Calculated properties

DFT (LDA) predicts that NbWMo2Te8 [P-6m2] (remark: doubtful: it includes the strain energy of another functional's geometry) has an alloy formation enthalpy from the P-6m2 parent compounds WMoTe4 and NbMoTe4 of 2.519 meV/atom.